Calculations on a Cl atom (bonded to Hf, and to Hf of the surface) of intact adsorbed HfCl4 on hydroxylated m-HfO₂(001) at a bridging OH coverage of 7.6 nm⁻² (coverage 0.95 per nm²) with r2SCAN ΔSCF on r2SCAN+rVV10 geometries (remark: not checked against measurements; partly dissociated, with a bond stretched by over 18%) yield a Cl 2p3/2 binding energy shift relative to Cl bonded to Hf in gas-phase HfCl₄ of -2.81 eV, an initial-state contribution to the Cl 2p3/2 core-level shift relative to Cl bonded to Hf in gas-phase HfCl₄ of -1.51 eV and a core-hole screening part of the Cl 2p3/2 CLS relative to Cl bonded to Hf in an isolated HfCl₄ molecule of -1.30 eV. Calculations on a Cl atom (in CH3AlCl; bonded to Al) of reacted AlMe2Cl (split into CH3AlCl (on O) and C2H6 (with CH3 from the slab, with no bond to the surface)) on (101) face of alpha-cristobalite (SiO₂) bearing 4.9 OCH₃ groups per square nanometer (coverage 0.61 per nm²) with HSE06 ΔSCF on r2SCAN+rVV10 geometries (remark: not checked against measurements; other products may be lower) yield a Cl 2p3/2 BE shift from gas-phase Al(CH3)2Cl Cl bonded to Al of -2.05 eV.